Calculated properties

| Compound | Symmetry | Method | Result | experimental value |
|---|---|---|---|---|
| HgICl | Pmc2<sub>1</sub> | r2SCAN+D4 | theoretical density 5.89 g/cm^3; energy relative to competing phases 39 meV atom⁻¹ | - |
| SrAg<sub>2</sub> | Imma | r2SCAN+rVV10 | theoretical density 6.73 g/cm^3; energy relative to competing phases -45 meV atom⁻¹; cohesive energy 3.02 eV/atom; total DOS at the Fermi energy 0.34 per eV per atom | - |
| CuIn<sub>2</sub>Te<sub>3</sub>Br | P1 | r2SCAN+rVV10 | theoretical density 5.45 g/cm^3; energy relative to competing phases 72 meV atom⁻¹; cohesive energy 3.04 eV/atom | - |
| SrCaO2 | R-3m | r2SCAN meta-GGA | theoretical density 4.30 g/cm^3; energy relative to competing phases 29 meV atom⁻¹; cohesive energy 5.45 eV/atom | - |
| Li<sub>2</sub>GeS<sub>3</sub> | C2/m | r2SCAN meta-GGA | theoretical density 3.05 g/cm^3; energy relative to competing phases 121 meV atom⁻¹; cohesive energy 3.54 eV/atom | - |
| ScAuSb2 | P-3m1 | r2SCAN+rVV10 | theoretical density 8.41 g/cm^3; energy relative to competing phases 167 meV atom⁻¹; cohesive energy 3.82 eV/atom; total DOS at the Fermi energy 0.79 per eV per atom | - |
| Mg<sub>2</sub>Ga<sub>2</sub>O<sub>5</sub> | P2<sub>1</sub> | r2SCAN meta-GGA | theoretical density 3.76 g/cm^3; energy relative to competing phases 114 meV atom⁻¹; cohesive energy 5.00 eV/atom | - |
| Sr<sub>7</sub>W<sub>4</sub>O<sub>19</sub> | C2/m | r2SCAN meta-GGA | theoretical density 6.92 g/cm^3; energy relative to competing phases 7 meV atom⁻¹; cohesive energy 6.23 eV/atom | - |
| Cs<sub>2</sub>HgS<sub>2</sub> | C2/m | r2SCAN+rVV10 | theoretical density 4.23 g/cm^3; cohesive energy 2.71 eV/atom | - |
| KNa<sub>2</sub>B<sub>3</sub>O<sub>6</sub> | C2 | r2SCAN meta-GGA | theoretical density 2.47 g/cm^3; energy relative to competing phases 23 meV atom⁻¹; cohesive energy 5.64 eV/atom | - |
| Ba2Nb3VO12 | P1 | r2SCAN meta-GGA | theoretical density 5.39 g/cm^3; energy relative to competing phases 19 meV atom⁻¹; cohesive energy 6.49 eV/atom | - |
| Zn2GaPS2 | No. 44 | r2SCAN+rVV10 | theoretical density 4.16 g/cm^3; energy relative to competing phases 42 meV atom⁻¹; cohesive energy 3.46 eV/atom | - |
| TmHgPb | P-62m | r2SCAN meta-GGA | theoretical density 12.40 g/cm^3; total DOS at the Fermi energy 0.574 per eV per atom | - |
| SiO<sub>2</sub> | I-42d | r2SCAN meta-GGA | theoretical density 2.23 g/cm^3; cohesive energy 6.47 eV/atom | SiO2 (amorphous, fused quartz glass): density = 2.2 g/cm³ (293 K); SiO2 (α-tridymite): cohesive energy = 6.3675 eV per atom (0 K) |
| Cs<sub>2</sub>HfSe<sub>3</sub> | Cmcm | r2SCAN+rVV10 | theoretical density 5.18 g/cm^3; energy relative to competing phases -70 meV atom⁻¹; cohesive energy 4.35 eV/atom | - |
| Rh2ZnGe | Fm-3m | r2SCAN meta-GGA | theoretical density 10.60 g/cm^3; cohesive energy 4.58 eV/atom; total DOS at the Fermi energy 0.346 per eV per atom | - |